amorphous SiO2 with a surface OH concentration of 4.1 × 10¹⁴ cm⁻², etch step (*O)SiF3 + HF(g) → *OH + SiF4(g) (HF breaking the last Si-O back bond; once the site has reacted with 2 HF), Si site with initial d(Si–F) = 1.56, 1.57, 1.57 Å and d(Si–O) = 1.60 Å, 1.45 nm² supercell; transition-state theory on ωB97M-V//r2SCAN+rVV10 with a CCSD(T) cluster correction (remark: r2SCAN+rVV10 missed its lab check on barriers; a lower path may exist; one patch of a glass that a learned potential made; one site of one small amorphous model; the surface is metastable, as it has a lower form); base-10 logarithm of the forward rate constant in s⁻¹ at 25 °C, with the adsorbed state as the initial state: -12.2; base-10 logarithm of the forward rate constant in s⁻¹ at 250 °C, with the adsorbed state as the initial state: -1.8; base-10 logarithm of the forward rate constant in s⁻¹ at 600 °C, with the adsorbed state as the initial state: 3.8
Si(100)-2×1 fully terminated by H–Si–Si–H dimers, reaction Si-H* + Al(OMe)3 → Si-Al(OMe)2* + MeOH (ligand exchange on a hydrogen-ended surface), lateral cell size 1.18 nm²; transition-state theory on HSE06-D3(BJ)//r2SCAN+rVV10 (remark: not checked against measurements; the products lie above the transition state); log_10 k(100 °C) for barrier crossing by the adsorbed reactant (k in s⁻¹): 1.5; log_10 k(200 °C) for barrier crossing by the adsorbed reactant (k in s⁻¹): 3.9; log_10 k(300 °C) for barrier crossing by the adsorbed reactant (k in s⁻¹): 5.5; log_10 k(400 °C) for barrier crossing by the adsorbed reactant (k in s⁻¹): 6.7